First-principles data

Within r2SCAN+rVV10, CO2 adsorbed on α-quartz SiO2(0001) with 9.7 geminal silanols per nm² (coverage 0.70 per nm², intact) (remark: this method missed its lab check) is found to have an adsorption energy (negative if bound) of -0.26 eV.